formula	system	method	shortest nonbonded C···C distance between adsorbate and surface [angstrom]
pyridine adsorbed on a free sheet of graphene	coverage 0.77 per nm², intact	r²SCAN+rVV10	3.29